Compound; Symmetry; System; Theory; Result; measured
tetragonal HfO2; -; at a pressure of 5 GPa; M06-SX; calculated band gap 6.78 eV; HfO2 (phase not stated): band gap = 6.0 eV (gate dielectric)
NiAs-type BaO; -; -1% (10-10) biaxial strain; AM05; calculated band gap 2.34 eV; unstrained BaO (Fm-3m): band gap = 3.8 eV
Zr3Ir2RhAl3; P-62m, hexagonal; -; DFT (r2SCAN); formation energy -1.00 eV/atom; -
Sc2InC; R3m, rhombohedral; -; hybrid DFT (HSE06); formation energy -0.67 eV/atom; -